Task: estimate the PBEsol result for Nb₃WO₈ (Cmmm) (at a pressure of 12 GPa).
Answer: mean density of states in a window of roughly ±0.4 eV centred on E_F 0.439 states/eV per atom

Q: What does r²SCAN give for RbTe₂Se₆ (R-3m) (at a pressure of 3 GPa)?
A: The mean density of states in a window of roughly ±0.4 eV centred on E_F is 0.435 states/eV per atom.

Task: estimate the WC result for NbNi₉Al₂ (P4/mmm) (uniaxial [100] strain of +1.5%) (remark: doubtful).
Answer: mean density of states in a window of roughly ±0.4 eV centred on E_F 0.505 states/eV per atom

Task: estimate the PBE+D3 result for Si₆C₅Ge (Cm) ([100]–[010] shear strain: +1.5%).
Answer: mean density of states in a window of roughly ±0.4 eV centred on E_F 0.084 states/eV per atom

Q: What does r²SCAN give for LuAu₃Al₇ (R-3c) (uniaxial [11-20] strain of -1%)?
A: The mean density of states in a window of roughly ±0.4 eV centred on E_F is 0.176 states/eV per atom, the total energy per atom referenced to zero strain is 0.761 meV/atom and the stress along the uniaxial loading direction (positive for tension) is -1.450 GPa.

Q: What does PBE give for Ir2Al9 (P21/c) (-3.6% uniaxial strain along [001])?
A: The mean density of states in a window of roughly ±0.4 eV centred on E_F is 0.216 states/eV per atom, the total energy per atom referenced to zero strain is 14.00 meV/atom and the stress along the uniaxial loading direction (positive for tension) is -7.542 GPa.

Task: estimate the LDA result for Hf3Zr4N7 (C2/m) (+3% biaxial strain in the (100) plane).
Answer: mean density of states in a window of roughly ±0.4 eV centred on E_F 0.311 states/eV per atom, total energy per atom referenced to zero strain 31.45 meV/atom and avg. in-plane stress (+ = tension) 14.40 GPa

Task: estimate the r²SCAN result for Ta₄WTi₂C₇ (Cm) (biaxial ε_∥ = -1.6%, (001) plane) (remark: doubtful: the average over energy may be far from the value at the Fermi level itself, and can even change the other way).
Answer: mean density of states in a window of roughly ±0.4 eV centred on E_F 0.298 states/eV per atom

Q: What does LDA give for AgInPBr (P2/m)?
A: The mean density of states in a window of roughly ±0.4 eV centred on E_F is 0.290 states/eV per atom.

Q: What does r²SCAN give for Si₅C₇ (Amm2) (at a pressure of 2 GPa) (remark: doubtful)?
A: The mean density of states in a window of roughly ±0.4 eV centred on E_F is 0.158 states/eV per atom.

Q: What does PBEsol give for CoWP (Pnma) (+1% uniaxial strain along [010])?
A: The mean density of states in a window of roughly ±0.4 eV centred on E_F is 0.610 states/eV per atom, the total energy per atom referenced to zero strain is 0.930 meV/atom and the stress along the uniaxial loading direction (positive for tension) is 2.648 GPa.

Q: What does r²SCAN give for Al3As2Sb (P2/m)?
A: The mean density of states in a window of roughly ±0.4 eV centred on E_F is 0.349 states/eV per atom.